Computed values

Crystal; System; Functional; Result
W-for-Si substitution at the (101) twin interface in MnP-type NiSi; most stable site, one solute atom per 1.01 nm²; r2SCAN; "d_min(W-Ni) at the W solute 2.40 Å; d_min(W-Si) at the W solute 2.76 Å; Bader charge of the W solute 0.87 e; atomic volume of the W solute (Voronoi) 14.5 Å³"
W substituting for Al at the Σ9 (221)[1-10] symmetric tilt grain boundary in CsCl-type NiAl; most stable site, one solute atom per 0.74 nm²; r2SCAN; "d_min(W-Ni) at the W solute 2.46 Å; d_min(W-Al) at the W solute 2.68 Å; Bader charge of the W solute 0.03 e; atomic volume of the W solute (Voronoi) 13.2 Å³"